Compound & Symmetry & Case & Theory & Remark & Result \\
\hline
carbon & No. 227 & pair made of an aluminum substitutional and hydrogen at an interstitial site, net spin moment: 1 μB for charge -1, 0 μB for charge -2 & HSE & the pair isn't bound at some charges; such values missed their lab check & full width at half maximum of the emission band at 0 K for hole capture at charge -2 0.27 eV \\
zinc telluride & No. 216 & germanium at the zinc position, net spin moment: 0 μB for charge +2, 1 μB for charge +1 & HSE & such values missed their lab check & PL band width W(0 K) for electron capture by the +2 state 0.18 eV; full width at half maximum of the emission band at 0 K for hole capture at charge +1 0.16 eV \\
rutile (titanium dioxide) & - & mercury at the titanium position, net spin moment: 0 μB for charge +2, 1 μB for charge +1 & r²SCAN & one charge is never the lowest (negative U); depends on the cell's size; such values missed their lab check & PL band width W(0 K) for electron capture by the +2 state 0.55 eV \\
zinc blende boron arsenide & - & antimony at the boron position, net spin moment: 1 μB for charge +1, 0 μB for charge 0 & HSE & such values missed their lab check & full width at half maximum of the emission band at 0 K for hole capture at charge 0 0.15 eV \\
α-alumina & No. 167 & pair made of yttrium at the aluminum position and an oxygen vacancy, net spin moment: 1 μB for charge -1, 0 μB for charge -2 & DD-r2SCAN & the spin is unsure; a lower electronic state was found; such values missed their lab check & full width at half maximum of the emission band at 0 K for hole capture at charge -2 0.70 eV \\
diamond cubic silicon & No. 227 & cadmium substitutional, net spin moment: 1 μB for charge -1, 0 μB for charge -2 & DD-r2SCAN & such values missed their lab check & PL band width W(0 K) for electron capture by the -1 state 0.13 eV \\
monoclinic gallium oxide & - & phosphorus at the oxygen position, O site in a shell of 3 Ga, mean radius 1.91 Å, charge states +2 and +1 with net moments of 1 μB and 0 μB respectively, the +1 state being metastable & HSE & one charge is never the lowest (negative U); such values missed their lab check & PL band width W(0 K) for electron capture by the +2 state 0.51 eV \\
α-quartz GeO2 & P3121 & B on Ge's site, net spin 2 μB at charge +1 and 1 μB at charge 0, in a metastable form at charge 0 & HSE & the same atoms are lower as another defect; such values missed their lab check & PL band width W(0 K) for electron capture by the +1 state 0.48 eV \\